First-principles data

1. MgTi$_{4}$N$_{5}$ in Immm, no. 71: r2SCAN mass density 4.99 g/cm3, E$_{hull}$ (compound itself excluded from the hull) 7 meV per atom, E$_{coh}$ per atom 6.24 eV atom⁻¹, DOS(E$_{F}$) 0.30 per eV per atom
2. BaZn(CO3)2 in R-3: r2SCAN mass density 4.32 g/cm3, E$_{hull}$ (compound itself excluded from the hull) 25 meV per atom, E$_{coh}$ per atom 5.56 eV atom⁻¹
3. Mg2NiZn3 in R-3m: r2SCAN+rVV10 mass density 5.68 g/cm3, E$_{hull}$ (compound itself excluded from the hull) -40 meV per atom, E$_{coh}$ per atom 2.51 eV atom⁻¹, DOS(E$_{F}$) 0.29 per eV per atom
4. Sc4Pt3Ga in R-3m: r2SCAN mass density 9.62 g/cm3, E$_{hull}$ (compound itself excluded from the hull) 28 meV per atom, E$_{coh}$ per atom 5.65 eV atom⁻¹, DOS(E$_{F}$) 0.52 per eV per atom
5. orthorhombic PdS$_{2}$: r2SCAN+rVV10 mass density 4.95 g/cm3, E$_{hull}$ (compound itself excluded from the hull) -30 meV per atom, E$_{coh}$ per atom 3.88 eV atom⁻¹; vs measured: density 4.91 g/cm³
6. Cu$_{16}$Ga$_{15}$RuSe$_{24}$S$_{8}$ in P1, no. 1: r2SCAN mass density 5.36 g/cm3, E$_{hull}$ (compound itself excluded from the hull) 30 meV per atom, E$_{coh}$ per atom 3.62 eV atom⁻¹, DOS(E$_{F}$) 0.00 per eV per atom
7. Ga$_{2}$Se$_{5}$ in C2/m, no. 12: r2SCAN+D4 mass density 5.05 g/cm3, E$_{hull}$ (compound itself excluded from the hull) 36 meV per atom
8. Zr$_{2}$TiO$_{6}$ in Pbcn, no. 60: r2SCAN mass density 5.51 g/cm3, E$_{hull}$ (compound itself excluded from the hull) 15 meV per atom, E$_{coh}$ per atom 7.27 eV atom⁻¹
9. La7Ag8GaO16 in R-3m, no spin: B3LYP mass density 5.87 g/cm3
10. V$_{5}$Te$_{4}$ in C2/m, no. 12: r2SCAN mass density 6.29 g/cm3, E$_{hull}$ (compound itself excluded from the hull) 27 meV per atom, E$_{coh}$ per atom 4.14 eV atom⁻¹, DOS(E$_{F}$) 0.16 per eV per atom
11. Pr$_{7}$ScNb$_{8}$O$_{32}$ in C2, no. 5: HSE06 mass density 5.96 g/cm3, E$_{hull}$ (compound itself excluded from the hull) 20 meV per atom
12. Ca$_{7}$CuPd$_{8}$Te$_{8}$O$_{48}$ in P$\bar{1}$, no. 2: r2SCANh mass density 5.47 g/cm3, E$_{hull}$ (compound itself excluded from the hull) 13 meV per atom
13. Li$_{2}$Zn$_{2}$TeO$_{6}$ in C2/m, no. 12: r2SCAN mass density 5.27 g/cm3, E$_{hull}$ (compound itself excluded from the hull) 51 meV per atom, E$_{coh}$ per atom 3.95 eV atom⁻¹
14. Er5Pt3 in P63/mcm: r2SCAN mass density 12.97 g/cm3, E$_{hull}$ (compound itself excluded from the hull) 33 meV per atom, DOS(E$_{F}$) 0.81 per eV per atom
15. RbPrZnSe$_{3}$ in Cmcm, no. 63: r2SCAN mass density 4.74 g/cm3, E$_{hull}$ (compound itself excluded from the hull) 13 meV per atom
16. ScCo$_{3}$Zn$_{9}$ in C2/m, no. 12: r2SCAN mass density 7.48 g/cm3, E$_{hull}$ (compound itself excluded from the hull) 20 meV per atom, E$_{coh}$ per atom 2.55 eV atom⁻¹, DOS(E$_{F}$) 0.44 per eV per atom